Simulation summary

bond scission of adsorbed SiH3OH that gives SiH3* and OH* on the Si-terminated (110) surface of Mo5Si3
functional: RPBE//rev-vdW-DF2
remark: not checked against measurements
reaction energy at infinite separation of the adsorbed species: -0.21 eV

the aqueous cleavage of the Ga-O bond of Ga(OH)2(H2O)-OZn(OH)(H2O)2 (a cluster model of an oxide of In, Ga, Zn or Sn, such as IGZO or ITO) by H3PO4, 3 further explicit waters, etchant at 1 mol/L, a path on which the metal first binds the new group
functional: LC-ωPBE-D3(BJ)/SMD//B3LYP-D4
remark: this method missed its lab check; includes the metal's uptake of water; the metal may hold too few waters; forms with a further bridge, which can be much lower, were left out
reactant-complex free energy at 25 °C, referenced to the free reactants: -34.9 kJ/mol
relative Gibbs energy of TS1 (Ga-O formation, 25 °C, separated reactants taken as zero): -9.8 kJ/mol
G_rel of the intermediate after coordination of a new non-water ligand to the metal and before bond cleavage (25 °C, reference: separated reactants): -53.7 kJ/mol
Gibbs free energy of TS2 (Ga–O bond cleavage) relative to the separated reactants at 25 °C: -4.7 kJ/mol
relative free energy of the product complex (PC) at 25 °C, with the sum of the isolated reactants set to zero: -51.4 kJ/mol

bond scission in adsorbed SiHF yielding SiF* + H* on the Si/Ti-terminated (131) plane of the C54 polymorph of TiSi2 (Miller indices for a < b < c)
functional: r2SCAN+rVV10//rev-vdW-DF2
remark: the same calculation in rev-vdW-DF2 missed its lab check
transition-state energy relative to the adsorbed reactant: 0.46 eV

amorphous MoO3 with 4.1 OH/nm² (model of the native oxide on Mo), HfCl4 adsorbed, 1.46 nm² supercell
functional: r2SCAN+rVV10
remark: one patch of a glass that a learned potential made
nearest-neighbour distance from the molecule's Hf to surface O: 2.16 angstrom
nearest-neighbour distance from the molecule's Cl to surface Mo: 2.93 angstrom
nearest-neighbour distance from the molecule's Cl to surface H: 2.47 angstrom
relative lengthening of the molecule's most elongated Hf-Cl bond upon adsorption: 9 %
net QTAIM (Bader) charge of the adsorbed species: 0.03 e

gaseous CF3COMe, name: 1,1,1-trifluoroacetone
functional: r2SCAN-D4//ωB97X-D3(BJ)
remark: not checked against measurements
vertical photodetachment energy of the anion: 1.06 eV

amorphous InGaZnO_x (In/Ga/Zn molar ratio 2/1/2), In atom (with a share of the trapped electrons; neighbours O at 2.09, 2.15, 2.26 and 2.35 Å; nearest metal In at 2.81 Å; 2.55 Å from the defect) at interstitial H (charge -1; as a hydroxyl; nearest metals Zn at 2.3 Å, Zn at 2.4 Å, In at 2.5 Å, In at 2.7 Å and In at 3.3 Å)
functional: r²SCAN
remark: not checked against measurements; a learned potential made the glass; metals trap two of the electrons, and in HSE06 such forms are almost never as stable as charge +1; includes a lasting rearrangement of the glass; without the cell's charged background, about 0.2 eV higher per unit of positive charge; with the core hole its sign may differ
initial-state chemical shift of the In 1s binding energy from its mean in the defect-free film: 0.04 eV
change in the atom's initial-state In 1s binding energy on introducing the defect: 0.43 eV

β-Si3N4(0001) with 6.0 NH2 and 6.0 NH per nm², etch step (*N)SiF3 + PF5(g) → *N(PF4) + SiF4(g) (PF5 breaking the last Si-N back bond; once the site has reacted with 2 HF; the site also has a dative bond), 1.50 nm² cell
functional: r2SCAN+rVV10
remark: this method missed its lab check on barriers; a higher saddle may lie on the way; other bonds change too; the reference surface relaxed to a lower form
E(TS) − E(adsorbed state): 1.53 eV
saddle-point energy relative to the separated reactants: 1.18 eV
overall activation energy with desorption included, taken as the largest climb from any state to a later one: 1.53 eV

pristine Mo(110), reaction GaMe3 → C3H8Ga* + H* (by C-H scission; GaMe3 = trimethylgallium) at a full inhibitor layer of butanethiol (bound by BuSH → C4H9S* + ½ H2; 5.9 per nm²), surface cell area 1.54 nm², p = 10 Pa
functional: transition-state theory on rev-vdW-DF2//r2SCAN+rVV10
remark: not checked against measurements; an unconfirmed saddle; with estimated vibrations
Arrhenius parameter E_a for the rate constant from the adsorbed state at 250 °C: 2.44 eV
lg(k/s⁻¹) for the reaction starting from the adsorbed state, 250 °C: -12.6
log10 k_r (reverse reaction, k_r in s⁻¹) at 250 °C: 3.9
decadic logarithm of the reaction probability per incident molecule at 250 °C: -26.4

inward diffusion of O at the Si-terminated MnP-type RhSi(011) surface, axes b < a < c, 1.3 O atoms/nm², from its most stable site on the surface to that up to 2.15 Å deep
functional: r2SCAN+rVV10 on rescaled rev-vdW-DF2 geometries
remark: not checked against measurements
overall energy barrier without zero-point correction: 2.81 eV

gas-phase dissociation SnCl4(PH3)⁺ (in loosely held pieces) → SnCl4⁺ + PH3
functional: ωB97M-V//ωB97X-D3(BJ)
remark: not checked against measurements; DFT may falsely share the charge between the ion's pieces
dissociation energy at 0 K: 2.10 eV

pristine Ru(0001), isopropoxodimethylaluminium adsorbed on a full inhibitor layer of butanethiol (bound by BuSH → C4H9S* + ½ H2; 5.7 per nm²), less one molecule per cell,, 1.57 nm² supercell
functional: transition-state theory on rev-vdW-DF2//r2SCAN+rVV10
remark: not checked against measurements; with estimated vibrations
log10 of the first-order rate constant for molecular desorption in s⁻¹ at 150 °C: 12.9

surface reaction c-C6(ads) → chain-C6(ads) on NiSi2(111) with Si termination, chain-C6: a chain of bare carbon atoms, ring-C6: a ring of bare carbon atoms
functional: harmonic transition-state theory on RPBE//rev-vdW-DF2
remark: the surface itself rearranges
log10 of the forward rate constant in s⁻¹ at 200 °C: 7.0
log10 of the forward rate constant in s⁻¹ at 300 °C: 8.1
log10 of the forward rate constant in s⁻¹ at 400 °C: 8.9
log10 k_r (s⁻¹) for the reverse reaction at 300 °C: -4.3

zinc-blende Si0.5Ge0.5 in F-43m, tungsten interstitial (W_i), atomically ordered alloy, global-minimum geometry for each charge state q
functional: r²SCAN
remark: not checked against measurements
diagonal component of the isotropic elastic dipole tensor, P_11 = P_22 = P_33 (charge state 0, positive for lattice expansion): 2.7 eV

wurtzite-structure AlN with 33.3% of its cation sites occupied by Sc, (0001)-oriented film at -1% biaxial strain, single Al32Sc16N48 special quasirandom structure
functional: r2SCAN+rVV10
cell volume divided by the number of cation sites: 22.83 Å3
c/a axial ratio: 1.566
ū (cell-averaged internal parameter): 0.3893
average in-plane stress (positive = tensile, negative = compressive): -3.1 GPa

gas-phase dissociative electron attachment e⁻ + nHexNH2 → CH3CH2CH2CH2CH2CH2⁻ + NH2, parent molecule: hexylamine
functional: ωB97M-V//ωB97X-D3(BJ)
remark: not checked against measurements
thermodynamic threshold energy at 0 K: 3.60 eV

indium gallium zinc oxide InGaZnO4 in P2/m, defect pair of an oxygen-site vacancy and a lithium atom occupying a zinc lattice site (V_O–Li_Zn), Ga and Zn ordered in rows, charge 0, spin 1/2, on the O site with 3 In and 1 Zn at a mean 2.12 Å, about Cs symmetry, nucleus: In with 5 O at 2.13 to 2.19 Å, with the most spin
functional: r2SCAN on HSE06 geometries
remark: this charge is never the stable one; the isotropic part lacks core polarization
A_iso(¹¹⁵In): 1294 MHz
axial component of the ¹¹⁵In hyperfine tensor, (A∥ − a_iso)/2: 33.6 MHz

gaseous SeHI⁻, doublet, anion of: hydridoiodoselenium
functional: ωB97X-D3(BJ)
net atomic charge of selenium in the Hirshfeld scheme: -0.41 e
net atomic charge of hydrogen in the Hirshfeld scheme: -0.01 e
net atomic charge of iodine in the Hirshfeld scheme: -0.58 e
Se Hirshfeld spin population: 0.58
H Hirshfeld spin population: 0.01
I Hirshfeld spin population: 0.41

unsupported 4-cation-layer slab model of the (111) surface of cubic fluorite CeO2 (Fm-3m), adsorbate-free
functional: r2SCAN+rVV10
remark: not checked against measurements
surface formation energy (mean of both faces): 1.1 J m-2
energy relative to the bulk cubic (fluorite, Fm-3m) phase: 419.6 meV per cation
size of the vacuum-level shift from one face to the other: 0.00 eV

cubic BP, magnesium interstitial (Mg_i), q = +2, without phonon-carrier scattering
functional: r2SCAN + T-matrix and Boltzmann transport
remark: this method missed its lab check on dopants that give free carriers
lattice thermal conductivity κ_L (300 K, 1e17 defects/cm³): 472 W/m·K
κ_ph (T = 300 K, n_def = 1 × 10¹⁸ cm⁻³): 465 W/m·K
phonon thermal conductivity at 300 K and a defect density of 1 × 10¹⁹ cm⁻³: 410 W/m·K
lattice thermal conductivity κ_L (300 K, 1e20 defects/cm³): 241 W/m·K
lattice thermal conductivity at 300 K for a defect concentration of 1 × 10²¹ cm⁻³: 95.0 W/m·K

Al(EtCp)Cl adsorbed on Al/Co-terminated CoAl(110)
functional: rev-vdW-DF2
total net Bader charge summed over the adsorbate atoms: -0.38 e
ΔΦ_ads at an area of 0.91 nm² per adsorbate: -0.38 eV
largest harmonic frequency of the adsorbed species: 3038 1/cm

second transition state in the aqueous cleavage of the Si-O bond of Si(OSiH3)2(NH2)-OSiH3 (a cluster model of silicon oxynitride) by F⁻, 3 further explicit waters, etchant at 1 mol/L, associative path; at this point: Si-O breaks
functional: ωB97M-V/SMD//B3LYP-D4
Wiberg bond order between the central Si and the leaving O: 0.14
IAO atomic charge at the Si centre: 1.91 e
q_IAO(leaving O): -1.04 e

SiC in P63mc, T2 (I3) stacking fault on (0001)
functional: LDA on r2SCAN geometries
remark: not checked against measurements
fault energy per unit area: -53.3 mJ/m²

SiO2 on Si3N4, N atom (bonded to 3 Si at 1.72 to 1.91 Å; 1.9 Å from the defect's centre; 5.0 Å into the amorphous Si3N4 from the interface) at a Si dangling bond (backed by three N) (charge -1; 6.9 Å into the amorphous Si3N4 from the interface) in a stack
functional: r2SCAN ΔSCF on HSE06 geometries
remark: atoms' shifts narrowly missed their lab check; one small model of the interface
N 1s BE shift (reference: mean peak position inside the amorphous Si3N4, defect absent): -1.18 eV

C-type Y2O3, nitrogen interstitial (N_i)
functional: r²SCAN
remark: the guest may have taken a host atom's site
nearest-neighbour N–Y distance, charge state -3: 2.15 angstrom

Rh in Fm-3m, Sn_Rh at the 60° 1/2⟨110⟩ dislocation, b = 1/2⟨110⟩, line direction ⟨110⟩, slip plane (111), defect spacing of 8.0 Å along the line
functional: RPBE on PBEsol geometries
remark: the same calculation in r2SCAN missed its lab check in other metals
dislocation binding energy E_b (E_b > 0 means attraction): 0.57 eV

amorphous InGaZnO_x (In/Ga/Zn molar ratio 4/1/1), O atom (bonded to 3 In and 1 Ga; 3.08 Å from the defect) at an O vacancy holding one H (charge +1; as H on metal; the missing O was bonded to 2 In, 1 Ga and 1 Zn; nearest metals Ga at 2.0 Å, Zn at 2.2 Å, In at 2.4 Å, In at 2.6 Å and In at 2.8 Å)
functional: LAK on r2SCAN geometries
remark: such values missed their lab check; a learned potential made the glass
¹⁷O NMR quadrupolar coupling parameter C_Q: 3.62 MHz

freestanding HfO2 membrane with (100) faces and 6 cation layers, derived from the monoclinic P21/c polymorph, pristine surfaces, ε_biaxial = -1.5%
functional: one-shot HSE06 on r2SCAN+rVV10 orbitals and geometries
remark: not checked against measurements; the k-mesh can miss a band edge
electron affinity measured from the bulk E_C to the mean of the two surface vacuum levels: 2.75 eV

clean Si(001) 2×1, reaction H2O(g) → OH* + H* (dissociative adsorption) at the two atoms of one dimer (bare Si and bare Si), 2.36 nm² surface cell
functional: transition-state theory on rev-vdW-DF2//r2SCAN+rVV10
remark: r2SCAN+rVV10 missed its lab check on barriers
base-10 logarithm of the rate constant (s⁻¹) at 1000 °C, with the adsorbed state as the initial state: 11.8

vapor-phase ligand metathesis of Rh(CH2CHCH2)(CO)2 with SiH2Cl2 giving RhCl(CO)2 and SiH2ClCH2CHCH2
functional: ωB97M-V//ωB97X-D3(BJ)
remark: not checked against measurements
enthalpy of the singlet transition state for step 1 of 2 relative to the separated reactants at 298 K: 80.0 kJ/mol

restructured fluorinated (-111)-oriented monoclinic ZrO2 surface with F, after exchanging 3.0 × 10¹⁴ O atoms/cm² for 2 F apiece, reaction O(surface) + 2 HF(g) → 2 F(surface) + H2O(g), 1.33 nm² surface cell
functional: r2SCAN+rVV10
remark: not checked against measurements; a rebuilt layer, which a real surface needn't reach
coverage-averaged reaction energy, 0 → this coverage: -1.37 eV
mean reaction energy between 2.3 nm⁻² and this coverage: -1.13 eV

SiF3I adsorbed on the (010) surface of NiSi with mixed Ni/Si termination (lattice parameters b < a < c)
functional: r2SCAN+rVV10//rev-vdW-DF2
remark: the same calculation in rev-vdW-DF2 missed its lab check on binding energies
Gibbs adsorption energy within the harmonic approximation at 200 °C and 10 Pa: 0.75 eV
Gibbs adsorption energy within the harmonic approximation at 300 °C and 10 Pa: 0.99 eV
Gibbs adsorption energy within the harmonic approximation at 400 °C and 10 Pa: 1.22 eV

cubic rocksalt (B1) GaN with calcium and hafnium substituting 12.5% and 12.5% of the cations, respectively, fully relaxed Ga36Ca6Hf6N48 supercell, one special quasi-random structure
functional: LDA
remark: the same calculation in HSE06 missed its lab check
calculated band-gap energy (counting any defect levels): 1.9 eV